DFT results

With HSE12, we obtain for Sr2SbBr(101) surface [I41/amd] (11.6 Å film) (remark: doubtful: it includes the strain energy of another functional's geometry) a specific surface energy of 0.37 J m⁻².